Simulation summary

Within MACE-MPA-0 (machine-learned potential), monoclinic ordered Sn0.2Si0.8 (Cm) (-0.5% isotropic strain within the (010) plane) is found to have an energy relative to the unstrained cell of 0.547 meV/atom and a mean in-plane stress, positive in tension of -0.745 GPa.

tetragonal ordered Hf0.25Zr0.75O2 (P-4m2) (-3% isotropic strain within the (001) plane) was studied in DFT-PBE, where its volume equals 11 Å³/atom.

orthorhombic Fe3CoB2 (Fmm2) (under uniaxial strain of +1.6% in the [010] direction) was studied in DFT-PBE, where its net magnetic moment equals 1.1 μB/atom.

Within DFT-PBEsol, IrNi3SiGe3 (Pm) is found to have a formation energy of -0.4 eV/atom.